Calculated properties

Within PBE+U, F18 Ti2 Tl6 V1 (P-3m1, trigonal) is found to have a formation energy from the elements of -2.91 eV atom⁻¹.
C2 Ta1 V1 (R-3m, rhombohedral) was studied in PBE, where its cell volume per atom equals 10.2 A^3/atom.